KAgZnSeS (P-1), on the lattice of KAgCdSeS / SOGGA / calculated direct band gap: 2.258 eV
L12 TiAl₃ / DFT (PBEsol) / lowest ω_opt(Γ) (< 0 if imaginary): 262.5 cm⁻¹ / electron-phonon coupling strength λ: 0.331 / average distance an electron travels between collisions at 300 K: 9.031 nm